Calculated properties

* bcc elemental tantalum: RPBE (remark: not checked against measurements) squared free-carrier (Drude) plasma energy 72.5 eV²
* L12 YIn3: RPBE (remark: not checked against measurements) squared free-carrier (Drude) plasma energy 38.5 eV²
* cubic Ru2NbAl in Fm-3m, no. 225: DFT-r2SCAN (remark: not checked against measurements; it has a gap in HSE06, so may be no metal) squared free-carrier (Drude) plasma energy 0.744 eV²
* L12 Mg3In in Pm-3m, no. 221: RPBE (remark: not checked against measurements) squared free-carrier (Drude) plasma energy 63.3 eV²
* tetragonal Au2Be in I4/mmm, no. 139: DFT-PBEsol (remark: not checked against measurements) ħ²ω_p² (Drude, E ∥ a) 72.7 eV², squared Drude plasma frequency (ħω_p)² along c 72.5 eV²
* RuSb in Pnma: DFT-r2SCAN (remark: not checked against measurements) ħ²ω_p² (Drude, E ∥ a) 9.85 eV², ħ²ω_p² (Drude, E ∥ b) 20.9 eV², squared Drude plasma frequency (ħω_p)² along c 12.9 eV²
* hexagonal close-packed elemental lead: DFT-PBEsol (remark: not checked against measurements; the lattice has imaginary phonons at 295 K in one or more functionals) ħ²ω_p² (Drude, E ∥ a) 76.5 eV², squared Drude plasma frequency (ħω_p)² along c 85.7 eV²
* LuOs2Si2 in I4/mmm: r2SCAN+SOC (remark: not checked against measurements) ħ²ω_p² (Drude, E ∥ a) 17.9 eV², squared Drude plasma frequency (ħω_p)² along c 23.2 eV²
* rock-salt columbium carbide: RPBE (remark: not checked against measurements) squared free-carrier (Drude) plasma energy 54.2 eV²
* Ni3Si in Pm-3m: DFT-r2SCAN (remark: not checked against measurements) squared free-carrier (Drude) plasma energy 3.88 eV²
* L12 Al3Li: RPBE (remark: not checked against measurements) squared free-carrier (Drude) plasma energy 74.0 eV²
* hexagonal SrAu5 in P6/mmm, no. 191: r2SCAN+SOC (remark: not checked against measurements) ħ²ω_p² (Drude, E ∥ a) 19.3 eV², squared Drude plasma frequency (ħω_p)² along c 52.0 eV²
* C40 tantalum disilicide: r2SCAN+SOC (remark: not checked against measurements) ħ²ω_p² (Drude, E ∥ a) 10.9 eV², squared Drude plasma frequency (ħω_p)² along c 17.3 eV²
* cubic YSn3: r2SCAN+SOC (remark: not checked against measurements) squared free-carrier (Drude) plasma energy 53.3 eV²
* hexagonal MgAu2Ga in P6_3/mmc, no. 194: DFT-r2SCAN (remark: not checked against measurements) ħ²ω_p² (Drude, E ∥ a) 54.5 eV², squared Drude plasma frequency (ħω_p)² along c 18.6 eV²
* α-ThSi2-type LaSi2 in I41/amd: RPBE (remark: not checked against measurements) ħ²ω_p² (Drude, E ∥ a) 24.4 eV², squared Drude plasma frequency (ħω_p)² along c 23.9 eV²
* titanium(III) nitride: RPBE (remark: not checked against measurements) squared free-carrier (Drude) plasma energy 56.9 eV²
* Cu3Au-type HfIr3: DFT-PBEsol (remark: not checked against measurements) squared free-carrier (Drude) plasma energy 36.7 eV²
* hexagonal SrNi2Ge in P6_3/mmc, no. 194: DFT-PBEsol (remark: not checked against measurements) ħ²ω_p² (Drude, E ∥ a) 41.6 eV², squared Drude plasma frequency (ħω_p)² along c 3.13 eV²
* D022 TaPd3 in I4/mmm: DFT-PBEsol (remark: not checked against measurements) ħ²ω_p² (Drude, E ∥ a) 21.8 eV², squared Drude plasma frequency (ħω_p)² along c 16.3 eV²
* Ag in Fm-3m: DFT-PBEsol (remark: not checked against measurements) squared free-carrier (Drude) plasma energy 84.6 eV²
* L12 ZrRh3: DFT-r2SCAN (remark: not checked against measurements) squared free-carrier (Drude) plasma energy 37.9 eV²
* orthorhombic MoNi3 in Pmmn, no. 59, with the a axis shorter than b: DFT-PBEsol (remark: not checked against measurements) ħ²ω_p² (Drude, E ∥ a) 7.60 eV², ħ²ω_p² (Drude, E ∥ b) 30.9 eV², squared Drude plasma frequency (ħω_p)² along c 5.54 eV²